1. Zr2Ti2Mn3Rh (P4/mmm), 4 + 4 superlattice: DFT (LDA) (remark: doubtful: the result may owe much to the strain of another method's geometry) magnetization M 0.41 Bohr magnetons per atom
2. BeAlGaTe4 (I-4, #82), periodic 1/1 multilayer: DD-PBE0 theoretical bandgap energy 1.48 eV
3. WPtRhCo (Pma2, #28), periodic 2/2 multilayer: r2SCAN+rVV10 magnetization M 0.35 Bohr magnetons per atom
4. ZrNbC (P-3m1), 2 + 2 superlattice: DFT-r2SCAN D_calc 6.976 g/cm^3, avg. NN distance rNN 2.233 Å, a-axis lattice constant 3.212 Å, c lattice constant 10.45 Å, average distance from Nb to its 3 nearest neighbors 2.195 Å, average distance from Zr to its 3 nearest neighbors 2.310 Å